Simulation summary

Formula  Symmetry  Case  Functional  Remark  Result
Ni2AsSb  P-6m2  neutral As vacancy, 32-atom cell, from the pure elements  PBE  -  defect formation energy 1.5 eV
ordered In0.5Ga0.5Sb (11-20) surface  P3m1  4.5-Å-thick slab  PBE+D3  doubtful: it includes the strain energy of another functional's geometry  surface energy 0.4 J/m²